DFT results

CaMg2AsSb(11-20) (space group P3m1), 13.5 Å slab by LDA (remark: doubtful: it includes the strain energy of another functional's geometry) => surface energy 0.80 J/m²
Ca2SnTe3(11-20) (space group P-3m1), 6.7 Å slab by HSE06 => surface energy 0.60 J/m²
ordered Ba0.5Ca0.5Au(110) (space group Fm-3m), 8.0 Å slab by PBEsol => surface energy 0.53 J/m²
Pd3InSn (space group C2/m), (100) surface, 19.4 Å film by N12 (remark: doubtful: it includes the strain energy of another functional's geometry) => surface energy 1.02 J/m²
YNiGa2 (space group Cmcm), (001) surface, 6.6 Å film by PBEsol => surface energy 1.67 J/m²
BaAu6Ge(10-10) (space group R-3m), 9.8 Å slab by MACE-MPA-0 (machine-learned potential) => surface energy 0.49 J/m²
SrIn2SnO6(11-20) (space group R-3), 5.5 Å slab by r2SCAN+rVV10 => surface energy 1.18 J/m²
CePdSb (space group P63/mmc), (11-20) surface, 6.8 Å film by PBEsol => surface energy 1.25 J/m²
Sc3As2Se(100) (space group Immm), 7.6 Å slab by PET-OMat-S (machine-learned potential) => surface energy 1.17 J/m²
AgMnO2(010) (space group C2/m), 8.6 Å slab by HSE06 (remark: not the ground state) => surface energy 1.04 J/m²
CaNi2P4(010) (space group Fddd), 9.2 Å slab by WC (remark: doubtful: it includes the strain energy of another functional's geometry) => surface energy 1.23 J/m²
CoNiZnGe(110) (space group F-43m), 6.0 Å slab by r2SCAN => surface energy 1.35 J/m²
Pt2Sn(100) (space group I4/mmm), 3.9 Å slab by r2SCAN+SOC (remark: doubtful: it includes the strain energy of another functional's geometry) => surface energy 1.48 J/m²
alpha-V2O5(100) (space group Pmmn), 7.1 Å slab by PET-OMat-S (machine-learned potential) => surface energy 0.44 J/m²
Ta2RuAl3(10-10) (space group P63/mmc), 4.4 Å slab by optB88-vdW (remark: doubtful: it includes the strain energy of another functional's geometry) => surface energy 2.10 J/m²
NaSe(11-20) (space group P63/mmc), 4.7 Å slab by r2SCAN => surface energy 0.35 J/m²
TiW2NbO8(010) (space group Cmm2), 10.3 Å slab by PBEsol => surface energy 1.28 J/m²
Ti4CP2N(11-20) (space group P-3m1), 6.3 Å slab by LDA (remark: doubtful: it includes the strain energy of another functional's geometry) => surface energy 2.66 J/m²
Ca2MnN3(001) (space group P-1), 5.8 Å slab by PET-OMat-S (machine-learned potential) => surface energy 0.97 J/m²
Y2Te3(001) (space group Fddd), 12.9 Å slab by vdW-DF3-opt2 (remark: doubtful: it includes the strain energy of another functional's geometry) => surface energy 0.50 J/m²
Hf5CN4 (space group C2/m), (100) surface, 4.6 Å film by HSE06 (remark: doubtful: it includes the strain energy of another functional's geometry) => surface energy 2.74 J/m²
WMo2O6(001) (space group P42/mnm), 4.0 Å slab by r2SCAN => surface energy 1.62 J/m²
PtNi3(11-20) (space group R-3m), 7.8 Å slab by MEAM (force field) => surface energy 1.93 J/m²
ScCuIn(11-20) (space group P63/mmc), 9.0 Å slab by PBEsol => surface energy 1.48 J/m²
tetragonal YSi2(110), 8.3 Å slab by HISS (remark: doubtful: it includes the strain energy of another functional's geometry) => surface energy 0.74 J/m²
Ti2Pd2Sn(0001) (space group R-3m), 14.2 Å slab by r2SCAN+D3(BJ)-ATM => surface energy 2.05 J/m²
Au4Cu4Sn(001) (space group I4/m), 6.5 Å slab by r2SCAN (remark: doubtful: it includes the strain energy of another functional's geometry) => surface energy 0.96 J/m²
Sc5HfN4 (space group C2/m), (100) surface, 20.2 Å film by SG4 (remark: doubtful: it includes the strain energy of another functional's geometry) => surface energy 1.26 J/m²
Y3NiIn3Sn2(10-10) (space group P-62m), 13.0 Å slab by PBEsol => surface energy 0.88 J/m²
Cd4ZnSTe4 (space group Imm2), (100) surface, 8.9 Å film by PBEsol+D3(BJ) (remark: doubtful: it includes the strain energy of another functional's geometry) => surface energy 0.50 J/m²
NbAu2(001) (space group Cmcm), 12.0 Å slab by SOGGA (remark: doubtful: it includes the strain energy of another functional's geometry) => surface energy 1.43 J/m²
YH2Cl(11-20) (space group P6/mmm), 11.4 Å slab by PBEsol => surface energy 0.58 J/m²